Simulation summary

At the HSE06 level, a nearest-neighbor Ti_{Hf}–V_{O} pair in monoclinic hafnium(IV) oxide (charge 0, spin 1, on the O site with 3 Hf at a mean 2.08 Å, about C1 symmetry, nucleus: O with 4 Hf at 2.10 to 2.30 Å, 6.01 Å from the atom with the most spin) shows a smallest-magnitude principal value of the ¹⁷O hyperfine tensor of -5.03 MHz, an intermediate-magnitude principal value of the ¹⁷O hyperfine tensor of -5.04 MHz, a largest-magnitude principal value of the ¹⁷O hyperfine tensor of -6.80 MHz and a core contribution to the ¹⁷O Fermi contact term of 0.34 MHz.